Computed values

Task: estimate the DFT (r2SCAN) result for CuZnF5 in C2/c, No. 15.
Answer: mean Bader charge (Cu) 1.78 e, mean Bader charge (Zn) 1.59 e and mean Bader charge (F) -0.67 e